Relaxed structures from a DFT study of these cases:
- an O vacancy with 2 N in place of 2 O beside it near the interface of amorphous HfO2 on amorphous InGaZn4O7
- an O vacancy near the interface of amorphous HfO2 on amorphous InGaZn4O7

They can include metastable forms and reference structures, such as a clean host or a free molecule. Learned potentials proposed many of the starting structures, and made any amorphous part.

A periodic cell (Ga11Hf40In11N2O154Zn44, charge +4, net moment 2 μB), relaxed in r2SCAN:
262
Lattice="11 0 0 0 11 0 0 0 26.5684" pbc="T T T"
O 4.33 8.578 0.133
O 10.91 7.133 0.549
O 2.939 6.382 0.552
In 1.423 2.522 0.944
O 9.649 9.498 0.903
O 6.656 8.987 1.005
Zn 7.262 7.14 1.108
Zn 0.089 10.779 1.104
O 6.115 5.576 1.31
O 1.827 9.936 1.322
O 1.145 4.494 1.444
Zn 2.791 8.3 1.388
Zn 5.813 1.827 1.542
O 5.106 0.004 1.594
In 7.915 10.496 1.637
Zn 4.315 5.887 1.936
O 10.777 1.547 2.04
Zn 3.239 0.005 2.16
Zn 10.067 7.842 2.183
O 7.684 1.416 2.349
O 2.549 1.791 2.532
O 5.26 3.315 2.616
O 8.814 4.072 2.645
Zn 5.439 9.113 2.605
Zn 6.846 4.374 2.692
Ga 9.205 2.314 2.793
O 8.329 7.171 2.783
O 4.151 7.723 2.795
Zn 1.343 5.099 3.235
O 3.319 5.36 3.594
O 10.98 6.419 3.638
O 6.99 9.892 3.645
Zn 0.87 1.742 3.769
In 3.625 3.161 3.808
O 10.137 9.092 3.919
O 3.938 10.399 3.973
In 8.974 5.597 4.132
Zn 5.715 0.137 4.444
O 1.593 3.449 4.446
Zn 8.085 8.507 4.399
O 9.834 1.756 4.514
Ga 3.594 7.006 4.484
O 7.035 4.75 4.643
O 2.088 8.207 4.551
Ga 0.283 7.862 4.742
Zn 9.97 10.829 4.752
O 4.937 1.912 5.008
O 1.17 0.168 5.064
Ga 2.638 9.91 5.113
Zn 6.291 3.204 5.385
O 4.985 7.259 5.642
O 8.196 7.065 5.664
O 9.931 4.782 5.878
Zn 0.904 4.492 5.981
Zn 9.443 2.889 6.128
Zn 6.428 5.994 6.109
O 8.873 10.328 6.272
O 2.236 5.853 6.385
O 10.981 7.77 6.543
O 5.927 10.732 6.467
Ga 1.087 1.144 6.666
Zn 5.319 8.848 6.685
Zn 4.594 1.23 6.786
O 7.673 2.201 6.777
O 5.259 4.256 6.827
O 3.193 9.33 6.8
O 0.299 2.748 6.961
Ga 7.595 0.311 7.108
In 9.342 6.371 7.319
O 2.782 0.992 7.358
Zn 1.836 7.453 7.357
Zn 10.088 9.329 7.405
Zn 3.61 5.003 7.454
O 0.303 10.856 7.776
O 7.456 5.376 7.948
In 6.564 3.401 8.291
O 6.322 8.173 8.251
Ga 2.536 10.234 8.352
O 5.102 1.854 8.583
O 10.53 5.352 8.75
Zn 0.561 3.71 8.756
O 9.465 8.088 8.817
O 2.527 3.934 8.872
O 4.043 6.42 8.9
O 1.753 8.572 8.913
O 7.596 10.966 8.976
Zn 3.137 2.108 9.179
Zn 4.513 8.229 9.276
Zn 5.7 0.222 9.468
Ga 0.158 0.61 9.496
In 6.286 6.147 9.512
O 4.148 10.067 9.462
In 7.73 8.912 9.72
O 1.977 0.432 9.759
O 10.767 2.318 9.826
O 7.393 2.889 10.133
In 0.245 8.665 10.34
O 5.267 4.436 10.381
Ga 9.887 5.769 10.385
O 10.144 10.435 10.428
In 3.305 5.231 10.477
O 5.883 7.823 10.728
Zn 8.008 1.18 10.768
O 8.06 6.051 10.864
Zn 5.481 2.564 11.105
O 3.657 1.841 11.159
O 6.168 0.628 11.356
Zn 8.033 4.123 11.411
O 10.85 6.965 11.376
In 3.336 10.745 11.367
O 9.954 4.317 11.622
Zn 10.579 2.402 11.732
O 8.237 8.963 11.727
O 1.633 9.578 11.814
O 1.913 4.56 11.852
Zn 2.326 2.676 12.224
O 3.683 6.664 12.223
Zn 9.32 10.484 12.259
Ga 5.174 7.761 12.396
N 8.957 1.451 12.487
Zn 8.293 7.236 12.561
Zn 2.277 8.033 12.704
O 4.537 9.48 12.661
Zn 0.168 5.405 12.808
O 0.916 1.613 13.082
O 6.74 4.027 13.128
Zn 6.143 10.782 13.101
N 5.855 3.12 13.187
Zn 2.795 5.29 13.548
O 6.365 7.112 13.677
Zn 1.056 10.711 13.723
O 1.332 6.744 13.812
O 10.294 9.735 13.803
O 9.483 6.403 13.949
O 4.597 0.773 14.036
Ga 9.249 2.44 14.025
O 2.827 3.254 14.03
O 10.748 3.938 14.27
Zn 10.758 7.892 14.29
O 2.199 9.215 14.44
O 7.206 9.771 14.409
Zn 6.113 5.395 14.542
Zn 3.967 10.08 14.641
Hf 4.386 2.43 15.149
Hf 1.116 2.595 15.137
O 10.095 1.355 15.313
O 3.305 5.896 15.318
Hf 9.027 10.359 15.333
O 8.469 3.434 15.384
O 1.746 0.722 15.553
Hf 9.511 5.194 15.607
Hf 6.73 8.116 15.623
O 4.513 8.506 15.647
O 5.316 4.204 15.824
O 7.594 5.93 15.776
Hf 2.431 7.672 15.776
O 8.701 8.449 16.105
O 0.482 7.507 16.158
O 7.864 0.698 16.389
O 2.691 3.243 16.443
O 10.59 10.005 16.567
O 5.066 1.438 16.669
O 10.982 3.357 16.884
Hf 9.106 2.16 17.105
Hf 3.635 4.937 17.074
O 5.675 6.851 17.072
O 6.326 9.432 17.153
O 2.652 9.255 17.304
Hf 1.39 10.777 17.316
Hf 6.732 5.204 17.545
O 9.786 6.072 17.469
Hf 10.244 8.185 17.613
Hf 6.24 0.404 17.76
O 3.071 6.77 17.782
O 8.313 3.9 17.92
Hf 4.59 8.456 17.89
O 2.245 1.253 18.307
O 10.503 1.263 18.306
O 5.105 4.436 18.447
Hf 1.075 2.757 18.593
O 8.699 8.991 18.818
O 0.24 9.713 18.844
O 4.742 10.331 18.758
O 7.924 1.056 18.867
O 2.55 4.246 18.895
O 7.539 6.25 19.021
Hf 9.317 5.23 19.339
O 5.466 1.79 19.406
O 0.453 7.241 19.353
O 5.588 7.932 19.746
Hf 9.525 10.817 19.679
O 0.156 4.483 19.932
Hf 4.319 3.419 20.067
Hf 1.78 5.861 20.074
Hf 7.671 7.983 20.269
Hf 4.416 0.169 20.494
O 0.838 2.092 20.519
O 8.714 3.685 20.504
Hf 1.14 8.941 20.489
O 2.483 10.485 20.535
Hf 7.261 2.128 20.711
O 2.767 7.652 20.68
O 9.084 6.599 20.922
O 9.116 1.265 21.086
O 5.943 3.728 21.139
O 3.468 1.854 21.191
O 3.434 4.989 21.18
O 8.668 9.61 21.189
O 0.04 10.573 21.175
O 6.323 0.411 21.328
Hf 10.304 2.882 21.562
Hf 4.692 7.628 21.599
Hf 1.692 0.828 21.928
O 4.583 9.669 21.929
O 0.017 8.199 22.132
O 1.198 5.963 22.155
O 6.732 8.297 22.162
O 5.771 6.112 22.477
O 7.411 2.523 22.784
Hf 9.947 6.329 22.756
Hf 9.875 10.056 22.847
O 1.46 3.212 22.878
Hf 6.325 10.229 22.938
O 10.859 1.234 22.982
O 10.118 4.294 22.957
Hf 6.35 4.278 23.129
Hf 2.707 4.663 23.053
O 1.798 9.796 23.073
O 3.589 7.368 23.316
O 8.102 5.582 23.541
Hf 1.595 7.767 23.455
O 8.167 10.88 23.608
O 4.438 3.612 23.665
O 8.943 8.136 23.663
O 2.339 1.088 23.902
Hf 7.034 7.247 24.067
O 5.607 0.669 24.26
O 10.989 6.819 24.544
Hf 0.498 2.404 24.612
O 5.891 8.923 24.582
Hf 7.647 1.564 24.729
O 2.365 5.763 24.715
O 10.752 9.756 24.748
Zn 9.104 4.169 24.791
Hf 3.987 1.997 24.965
O 9.486 2.13 25.021
O 7.173 3.631 25.047
O 5.589 6.045 25.101
Hf 1.846 10.435 25.096
O 2.134 8.414 25.3
Hf 3.915 7.144 25.416
O 10.921 4.171 25.587
O 2.333 3.024 25.667
Hf 9.841 8.19 25.691
O 3.62 0.12 25.874
O 8.089 7.249 25.895
O 0.773 0.922 26.105
Hf 5.459 10.205 26.215
O 7.225 0.366 26.33
Zn 5.929 4.432 26.325
O 5.125 2.632 26.435
Hf 1.046 5.658 26.355

A periodic cell (Ga11Hf40In11N2O154Zn44, charge +5, net moment 1 μB), relaxed in r2SCAN:
262
Lattice="11 0 0 0 11 0 0 0 26.5684" pbc="T T T"
O 4.332 8.576 0.13
O 2.938 6.381 0.55
O 10.91 7.133 0.555
In 1.427 2.522 0.943
O 9.647 9.498 0.907
O 6.66 8.986 1.002
Zn 7.26 7.138 1.111
Zn 0.086 10.779 1.102
O 6.113 5.574 1.314
O 1.825 9.938 1.312
O 1.148 4.492 1.446
Zn 2.785 8.3 1.373
Zn 5.815 1.824 1.542
O 5.106 0.001 1.6
In 7.915 10.497 1.637
Zn 4.31 5.884 1.93
O 10.779 1.547 2.039
Zn 3.237 0 2.157
Zn 10.068 7.843 2.185
O 7.684 1.414 2.355
O 2.549 1.787 2.533
O 5.269 3.302 2.635
O 8.813 4.071 2.645
Zn 5.442 9.113 2.597
Zn 6.847 4.372 2.691
Ga 9.207 2.313 2.788
O 8.329 7.17 2.787
O 4.152 7.726 2.783
Zn 1.347 5.096 3.234
O 3.321 5.36 3.599
O 10.982 6.409 3.648
O 6.989 9.891 3.647
Zn 0.872 1.738 3.764
In 3.623 3.156 3.808
O 10.147 9.084 3.918
O 3.934 10.392 3.975
In 8.975 5.593 4.127
Zn 5.707 0.14 4.43
O 1.595 3.444 4.449
Zn 8.086 8.505 4.396
O 9.839 1.751 4.511
Ga 3.61 7.015 4.462
O 7.035 4.747 4.648
O 2.095 8.195 4.57
Ga 0.289 7.854 4.743
Zn 9.976 10.827 4.73
O 4.928 1.907 5.026
O 1.178 0.164 5.072
Ga 2.64 9.903 5.118
Zn 6.275 3.208 5.378
O 4.978 7.246 5.647
O 8.195 7.065 5.671
O 9.926 4.771 5.876
Zn 0.897 4.487 5.971
Zn 9.443 2.877 6.118
Zn 6.432 5.993 6.101
O 8.879 10.322 6.253
O 2.208 5.832 6.444
O 10.977 7.768 6.548
O 5.92 10.718 6.457
Ga 1.1 1.145 6.662
Zn 5.305 8.844 6.673
Zn 4.605 1.217 6.804
O 7.677 2.187 6.777
O 3.193 9.331 6.814
O 5.267 4.247 6.854
O 0.302 2.74 6.963
Ga 7.589 0.297 7.072
In 9.351 6.358 7.305
O 2.789 0.994 7.381
Zn 1.818 7.449 7.383
Zn 10.087 9.333 7.383
Zn 3.609 4.988 7.456
O 0.312 10.856 7.786
O 7.474 5.362 7.957
O 6.298 8.15 8.242
In 6.592 3.384 8.293
Ga 2.53 10.243 8.355
O 5.134 1.833 8.613
Zn 0.571 3.721 8.731
O 10.54 5.363 8.749
O 9.478 8.114 8.831
O 2.535 3.908 8.902
O 4.047 6.4 8.921
O 1.742 8.593 8.935
O 7.598 10.927 8.939
Zn 3.176 2.099 9.196
Zn 4.485 8.225 9.277
Zn 5.72 0.21 9.527
Ga 0.161 0.64 9.484
In 6.26 6.143 9.477
O 4.149 10.074 9.481
In 7.7 8.872 9.703
O 1.966 0.456 9.778
O 10.69 2.339 9.786
O 7.473 2.85 10.127
In 0.182 8.704 10.32
O 5.311 4.404 10.398
Ga 9.889 5.805 10.371
O 10.084 10.53 10.448
In 3.327 5.196 10.493
Zn 8.191 1.116 10.56
O 5.868 7.814 10.722
O 8.058 6.085 10.836
Zn 5.554 2.518 11.112
O 3.718 1.785 11.189
O 6.38 0.642 11.376
Zn 7.992 4.18 11.353
O 10.868 6.983 11.363
In 3.281 10.706 11.368
O 9.923 4.356 11.631
Zn 10.653 2.535 11.682
O 8.249 8.923 11.701
O 1.566 9.578 11.815
O 1.913 4.518 11.855
Zn 2.364 2.633 12.228
O 3.657 6.663 12.213
Zn 9.259 10.428 12.28
Ga 5.153 7.755 12.39
N 9.032 1.451 12.499
Zn 8.259 7.216 12.576
O 4.543 9.491 12.635
Zn 2.224 8.016 12.677
Zn 0.143 5.443 12.812
O 0.822 1.627 13.021
O 6.799 3.999 13.129
Zn 6.133 10.782 13.099
N 5.901 3.104 13.188
Zn 2.768 5.275 13.544
O 6.362 7.1 13.659
Zn 1.032 10.712 13.748
O 1.31 6.738 13.811
O 10.267 9.761 13.808
O 4.612 0.771 14.036
O 2.806 3.205 14.025
O 9.48 6.409 13.953
Ga 9.343 2.509 14.063
O 10.754 3.933 14.266
Zn 10.743 7.909 14.313
O 2.196 9.21 14.413
O 7.223 9.77 14.39
Zn 6.127 5.384 14.536
Zn 3.96 10.08 14.632
Hf 4.397 2.432 15.154
Hf 1.127 2.607 15.185
O 10.103 1.362 15.326
O 3.288 5.881 15.3
O 8.474 3.45 15.391
Hf 9.013 10.358 15.368
O 1.732 0.717 15.517
Hf 9.504 5.22 15.632
Hf 6.722 8.117 15.618
O 4.517 8.498 15.616
O 5.318 4.207 15.814
O 7.593 5.939 15.778
Hf 2.435 7.67 15.764
O 8.698 8.448 16.111
O 0.481 7.509 16.156
O 7.855 0.714 16.386
O 2.713 3.244 16.432
O 10.598 10.002 16.565
O 5.057 1.439 16.671
O 10.994 3.372 16.89
Hf 9.095 2.166 17.124
Hf 3.636 4.949 17.074
O 5.678 6.859 17.065
O 6.318 9.444 17.135
O 2.663 9.275 17.275
Hf 1.39 10.781 17.317
O 9.781 6.085 17.483
Hf 6.73 5.216 17.559
Hf 10.254 8.186 17.632
O 3.082 6.797 17.739
Hf 6.233 0.413 17.77
O 8.315 3.915 17.918
Hf 4.59 8.462 17.888
O 2.239 1.272 18.285
O 10.5 1.271 18.306
O 5.101 4.444 18.444
Hf 1.063 2.763 18.621
O 8.705 8.998 18.816
O 0.255 9.722 18.843
O 4.739 10.337 18.756
O 7.927 1.071 18.86
O 2.54 4.265 18.883
O 7.532 6.256 19.03
O 5.464 1.793 19.404
Hf 9.31 5.236 19.361
O 0.451 7.243 19.354
O 5.582 7.943 19.74
Hf 9.527 10.822 19.69
O 0.148 4.479 19.944
Hf 4.315 3.422 20.07
Hf 1.766 5.856 20.104
Hf 7.667 7.994 20.275
Hf 4.413 0.171 20.498
O 0.828 2.085 20.527
O 8.709 3.688 20.508
Hf 1.142 8.943 20.497
O 2.479 10.488 20.531
Hf 7.255 2.132 20.718
O 2.765 7.646 20.674
O 9.08 6.607 20.928
O 9.111 1.269 21.087
O 5.936 3.732 21.138
O 3.462 1.857 21.186
O 3.417 4.973 21.186
O 8.667 9.614 21.189
O 0.036 10.572 21.178
O 6.324 0.408 21.322
Hf 10.299 2.88 21.579
Hf 4.689 7.635 21.602
Hf 1.69 0.824 21.94
O 4.578 9.675 21.933
O 0.016 8.197 22.136
O 1.191 5.959 22.163
O 6.729 8.303 22.16
O 5.763 6.116 22.471
O 7.405 2.528 22.784
Hf 9.939 6.333 22.767
O 1.445 3.204 22.875
Hf 9.874 10.056 22.857
Hf 6.321 10.234 22.942
O 10.852 1.227 22.989
O 10.109 4.297 22.965
Hf 6.344 4.285 23.132
Hf 2.699 4.65 23.065
O 1.794 9.798 23.073
O 3.584 7.374 23.314
O 8.095 5.586 23.54
Hf 1.59 7.767 23.463
O 8.164 10.882 23.609
O 4.433 3.611 23.667
O 8.94 8.14 23.668
O 2.34 1.087 23.907
Hf 7.032 7.252 24.072
O 5.605 0.674 24.26
Hf 0.491 2.403 24.619
O 10.983 6.818 24.55
O 5.889 8.926 24.581
Hf 7.643 1.566 24.733
O 2.36 5.767 24.713
Zn 9.098 4.171 24.801
O 10.753 9.754 24.753
Hf 3.987 1.998 24.971
O 9.481 2.131 25.025
O 7.169 3.634 25.047
O 5.588 6.042 25.096
Hf 1.847 10.436 25.103
O 2.133 8.414 25.305
Hf 3.915 7.144 25.413
O 10.917 4.171 25.592
O 2.329 3.031 25.662
Hf 9.838 8.191 25.699
O 3.62 0.123 25.88
O 8.087 7.246 25.898
O 0.773 0.924 26.107
Hf 5.458 10.204 26.217
O 7.221 0.371 26.333
Zn 5.929 4.434 26.327
O 5.12 2.636 26.442
Hf 1.043 5.657 26.357

A periodic cell (Ga11Hf40In11N2O154Zn44, charge +6), relaxed in HSE06:
262
Lattice="11 0 0 0 11 0 0 0 26.5684" pbc="T T T"
O 4.359 8.573 0.119
O 2.928 6.407 0.546
O 10.901 7.13 0.544
In 1.461 2.526 0.896
O 9.676 9.512 0.896
O 6.679 8.995 1.014
Zn 7.273 7.134 1.106
Zn 0.136 10.783 1.1
O 6.119 5.559 1.288
O 1.173 4.482 1.418
Zn 2.81 8.319 1.374
O 1.849 9.944 1.409
Zn 5.843 1.831 1.537
O 5.119 0.01 1.571
In 7.939 10.504 1.594
Zn 4.327 5.927 1.914
O 10.828 1.568 2.016
Zn 3.267 0.027 2.187
Zn 10.084 7.839 2.19
O 7.751 1.414 2.268
O 2.579 1.825 2.496
Zn 5.468 9.156 2.615
O 5.351 3.265 2.71
O 8.84 4.071 2.68
Zn 6.882 4.408 2.683
Ga 9.248 2.315 2.759
O 8.347 7.153 2.788
O 4.188 7.748 2.787
Zn 1.368 5.086 3.218
O 3.351 5.37 3.581
O 0.002 6.397 3.658
O 7.009 9.916 3.674
Zn 0.901 1.747 3.754
In 3.638 3.166 3.779
O 10.169 9.067 3.933
O 3.955 10.401 4.003
In 9.006 5.592 4.15
O 1.626 3.445 4.447
Zn 8.109 8.489 4.37
Zn 5.718 0.127 4.517
O 9.865 1.744 4.482
Ga 3.648 7.023 4.452
O 2.115 8.181 4.589
O 7.052 4.793 4.652
Zn 10.004 10.819 4.736
Ga 0.305 7.836 4.756
O 4.926 1.918 5.042
O 1.19 0.174 5.096
Ga 2.64 9.902 5.116
Zn 6.231 3.267 5.317
O 8.245 7.071 5.689
O 4.996 7.277 5.659
O 9.949 4.77 5.9
Zn 0.923 4.452 5.999
Zn 9.486 2.866 6.093
Zn 6.464 6.037 6.104
O 8.956 10.357 6.302
O 2.241 5.782 6.46
O 0.013 7.751 6.565
O 5.944 10.761 6.573
Ga 1.105 1.123 6.706
Zn 5.285 8.86 6.733
Zn 4.603 1.325 6.833
O 7.729 2.19 6.792
O 3.17 9.327 6.812
O 5.28 4.22 6.876
O 0.303 2.713 7.02
Ga 7.663 0.319 7.105
In 9.374 6.342 7.336
Zn 1.886 7.446 7.323
O 2.804 1.003 7.385
Zn 10.137 9.318 7.416
Zn 3.614 4.949 7.516
O 0.391 10.819 7.866
O 7.455 5.407 7.992
In 6.688 3.407 8.231
O 6.279 8.156 8.319
Ga 2.51 10.232 8.359
O 5.128 1.905 8.683
Zn 0.509 3.651 8.839
O 10.444 5.277 8.827
O 9.49 8.077 8.838
O 1.829 8.516 8.947
O 2.495 3.913 8.987
O 4.019 6.372 8.952
O 7.665 10.931 8.976
Zn 5.724 0.117 9.249
Zn 3.082 2.084 9.216
Zn 4.42 8.182 9.35
O 4.147 10.036 9.404
In 6.221 6.166 9.515
Ga 0.224 0.58 9.607
In 7.743 8.868 9.679
O 2.045 0.433 9.795
O 10.776 2.261 9.996
O 7.374 2.89 10.145
In 0.323 8.566 10.315
Ga 9.8 5.709 10.448
O 5.279 4.521 10.518
O 10.256 10.322 10.491
In 3.293 5.214 10.551
Zn 7.819 1.127 10.778
Zn 5.403 2.544 10.802
O 5.795 7.828 10.806
O 7.999 6.111 10.884
O 5.995 0.364 11.229
O 3.632 1.856 11.279
In 3.583 10.751 11.334
O 10.796 6.936 11.396
Zn 7.809 4.213 11.466
O 8.071 9.007 11.749
O 9.775 4.32 11.761
O 1.774 9.682 11.803
Zn 10.293 2.411 11.868
O 1.903 4.58 11.962
O 3.616 6.697 12.246
Zn 9.413 10.398 12.233
Zn 2.232 2.674 12.264
N 8.74 1.257 12.539
Ga 5.135 7.68 12.491
Zn 8.204 7.205 12.608
Zn 6.599 10.142 12.639
Zn 2.352 8.163 12.732
Zn 0.138 5.484 12.818
N 5.925 2.821 12.913
O 4.661 9.521 12.861
O 0.768 1.662 13.126
O 6.525 3.916 13.17
Zn 1.108 10.691 13.531
Zn 2.695 5.323 13.633
O 6.305 6.941 13.733
O 5.332 2.277 13.808
O 10.341 9.694 13.813
O 1.415 6.944 13.854
O 9.414 6.448 13.998
O 2.793 3.134 14.126
Ga 8.649 1.912 14.243
Zn 10.748 7.834 14.379
O 7.316 9.533 14.384
O 0.092 4.395 14.489
O 2.353 9.445 14.485
Zn 5.968 5.163 14.69
Zn 4.204 10.125 14.832
Hf 0.839 2.63 15.073
O 10.15 1.333 15.29
O 8.523 3.385 15.29
O 3.373 5.92 15.327
Hf 9.082 10.185 15.346
Hf 3.833 2.372 15.604
Hf 9.515 5.149 15.623
Hf 6.791 7.932 15.629
O 2.039 1.023 15.67
Hf 2.5 7.768 15.714
O 4.632 8.442 15.681
O 7.504 5.8 15.81
O 4.895 0.675 15.962
O 7.839 0.819 15.984
O 5.104 3.993 16.068
O 8.793 8.325 16.128
O 0.594 7.549 16.206
O 2.438 3.438 16.649
O 10.639 10.006 16.579
O 10.829 3.342 16.909
Hf 9.111 2.12 17.125
O 5.67 6.79 17.109
O 6.482 9.392 17.127
Hf 3.585 5.088 17.185
O 2.742 9.364 17.232
Hf 1.446 10.829 17.308
Hf 6.219 0.311 17.5
O 9.821 6.036 17.471
Hf 6.7 5.152 17.644
O 3.099 6.941 17.733
Hf 10.35 8.12 17.661
O 8.279 3.851 17.897
Hf 4.631 8.437 17.88
O 10.571 1.228 18.26
O 2.317 1.309 18.315
O 7.939 0.936 18.58
Hf 1.092 2.806 18.552
O 5.026 4.576 18.574
O 4.804 10.367 18.62
O 8.792 8.934 18.811
O 0.344 9.689 18.821
O 2.525 4.33 18.979
O 7.553 6.24 19.027
O 5.453 1.831 19.209
Hf 9.321 5.226 19.35
O 0.475 7.209 19.386
Hf 9.58 10.765 19.617
O 5.604 7.963 19.732
O 0.13 4.447 19.955
Hf 4.286 3.425 20.102
Hf 1.733 5.823 20.236
Hf 7.699 7.989 20.271
Hf 4.436 0.169 20.387
O 0.86 2.093 20.474
O 8.694 3.689 20.467
Hf 1.183 8.932 20.504
O 2.513 10.475 20.48
Hf 7.26 2.122 20.629
O 2.773 7.605 20.716
O 9.114 1.278 20.895
O 9.092 6.59 20.921
O 5.942 3.687 21.107
O 8.676 9.619 21.147
O 0.044 10.549 21.137
O 6.319 0.427 21.224
O 3.508 1.813 21.159
O 3.406 4.931 21.27
Hf 10.302 2.865 21.523
Hf 4.713 7.633 21.607
Hf 1.703 0.824 21.881
O 4.607 9.69 21.853
O 0.032 8.169 22.122
O 6.741 8.307 22.145
O 1.187 5.927 22.233
O 5.795 6.108 22.454
O 7.459 2.516 22.694
O 1.438 3.182 22.837
Hf 9.943 6.322 22.772
Hf 9.89 10.018 22.825
O 10.846 1.222 22.916
O 10.096 4.282 22.908
Hf 6.317 10.254 22.884
O 1.794 9.781 23.011
Hf 6.386 4.262 23.082
Hf 2.709 4.592 23.137
O 3.615 7.405 23.321
Hf 1.605 7.75 23.46
O 8.176 10.877 23.534
O 8.108 5.588 23.552
O 8.954 8.139 23.649
O 4.471 3.599 23.653
O 2.354 1.081 23.849
Hf 7.04 7.261 24.068
O 5.632 0.713 24.189
O 10.989 6.826 24.549
O 5.92 8.966 24.539
Hf 0.496 2.386 24.574
Hf 7.665 1.54 24.673
O 2.367 5.796 24.718
O 10.772 9.755 24.718
Zn 9.112 4.145 24.767
Hf 4.02 1.975 24.949
O 9.496 2.124 24.986
O 7.16 3.596 24.983
Hf 1.863 10.444 25.028
O 5.598 6.074 25.097
O 2.149 8.439 25.282
Hf 3.917 7.152 25.413
O 10.944 4.164 25.548
O 2.344 3.034 25.583
Hf 9.851 8.204 25.691
O 3.646 0.1 25.814
O 8.097 7.277 25.885
O 0.815 0.921 26.073
Hf 5.481 10.19 26.212
O 7.242 0.347 26.269
Zn 5.935 4.429 26.28
O 5.105 2.64 26.442
Hf 1.039 5.661 26.351
